Simulation summary

At the rev-vdW-DF2//r2SCAN+rVV10 level, the reaction O-SiH2(NHtBu)* + H2O → O-SiH2(OH)* + tBuNH2 (co-reactant's ligand exchange; following O-H* + SiH2(NHtBu)2 → O-SiH2(NHtBu)* + tBuNH2; the grafted Si is bonded to two O of the surface) on hydroxylated m-HfO2(-111) (2.3 terminal OH nm⁻², 2.3 bridging OH nm⁻²) (1.31 nm² cell) (remark: r2SCAN+rVV10 missed its lab check on barriers; a higher saddle may lie on the way; other bonds change too; the barrier may be largely the molecule's release from another site) shows a reverse activation energy from the adsorbed products of 1.72 eV.